Computed values

cubic Ca2SiO4 (space group Fd-3m) by HSE06 => lattice thermal conductivity along a at 300 K by the Boltzmann equation in HSE06 8.06 W/(m K), lattice thermal conductivity along b at 300 K by the Boltzmann equation in HSE06 8.06 W/(m K), lattice thermal conductivity along c at 300 K by the Boltzmann equation in HSE06 8.06 W/(m K), free path beyond which half of the heat is carried at 300 K by the Boltzmann equation in HSE06 25.3 nm, mean lattice thermal conductivity with one isotope of each element at 300 K by the Boltzmann equation in HSE06 8.11 W/(m K), share of the heat-carrying phonons' scattering that is by four-phonon collisions at 300 K by the Boltzmann equation in HSE06 9.9 %
monoclinic Ca3Al2P4 (space group C2/c) by HSE06 with spin-orbit coupling where it matters, averaged at 300 K, over all directions => mean hole mass in HSE06 0.41 mₑ
orthorhombic CuHg2InS4 (space group Pmn2_1) by r2SCAN => volume 23.5 Å³ per atom
tetragonal PrPd4Sb2 (space group P4_2/mnm) by r2SCAN, with independent particles => film's extinction coefficient k at 365 nm 2.06, film's refractive index n at 365 nm 2.10
monoclinic Na2AsTe3 (space group P2_1/c) by Meep, on r2SCAN+rVV10 with the gap of HSE06 => wire-grid extinction ratio at 193 nm 19.9 dB, wire-grid transmittance at 193 nm 27 %
CaGe2O5 (space group P-1) by TASK => calculated excess of the least direct gap over the band gap in TASK 0.02 eV
AgMg2InTe4 (space group I-42m) by DD-RSH-CAM with spin-orbit coupling => calculated band gap 2.27 eV
tetragonal AgCu2SbS4 (space group I-42m), (101) slab by r2SCAN+rVV10 => surface energy 0.51 J/m²
tetragonal LiGdUF8 (space group I-4) by r2SCAN+U => shear modulus 17 GPa, Young's modulus 45 GPa
tetragonal Sc2InAl (space group P4/mmm) by r2SCAN => spin polarisation of the current, negative for the minority spin 0.00 %, lowest plasma frequency of any direction 3.51 eV, highest plasma frequency of any direction 3.59 eV, resistivity times mean free path 17.9 10⁻¹⁶ Ω m², resistivity times mean free path, along the best axis 17.6 10⁻¹⁶ Ω m², resistivity times mean free path, along the worst axis 18.7 10⁻¹⁶ Ω m²
orthorhombic VReO4 (space group Cmmm), double counting: following, bands: r2scan, kelvin: 600, wavelength: 633 by r2SCAN+DMFT at 600 K with no U on the anions, paramagnetic, from the conductivity under 0.5 eV => plasma energy of the conductivity under 0.5 eV by DMFT 4.15 eV
orthorhombic Y4AuTe3 (space group Cmmm) by r2SCAN+rVV10 => formation energy -1.41 eV per atom
cubic Ba4SiP4 (space group P-43n) by HSE06 => calculated least direct gap 1.74 eV, density 4.20 g/cm³, energy above competing phases -38 meV/atom
RuIr2 (space group Immm) by r2SCAN => formation energy -0.04 eV per atom
orthorhombic Pd4GeSb (space group Pnma), (001) slab by r2SCAN => work function 4.66 eV
cubic Ti(CO3)2 (space group Pa-3) by evGW0 => calculated band gap 4.99 eV
tetragonal La2O2Te (space group I4/mmm) by HSE06 => calculated least direct gap 3.06 eV, calculated band gap with spin-orbit coupling 2.58 eV
triclinic Na6Cu9(PO4)8 (space group P-1) by r2SCAN+U (remark: the magnetic order is undecided) => largest atomic moment 0.74 μB, magnetisation 0.02 T, lead of parallel spins over the best other order -6 meV per magnetic atom
scheelite SrWO4 by r2SCANh => calculated least direct gap 5.90 eV, calculated band gap with spin-orbit coupling 5.86 eV, density 6.36 g/cm³, energy above competing phases -123 meV/atom [experimental value: density = 6.354 g/cm³ (scheelite)]
Cu4ZrTe4 (space group P-43m), temperature: 300 by r2SCAN => lattice thermal conductivity along c at 300 K by the Boltzmann equation in r2SCAN 3.58 W/(m K)
MgZn2As2 (space group P-3m1), (10-11) surface by r2SCAN+rVV10 => surface energy 0.62 J/m²
cubic Cu2HfGa (space group Fm-3m), (331) slab by r2SCAN => work function 4.70 eV
monoclinic La2RhAu (space group P2_1/m) by r2SCAN => formation energy -0.86 eV per atom
rhombohedral Mn6Rh6Ga3Ge (space group R-3m), (11-20) slab by r2SCAN => surface energy 1.68 J/m²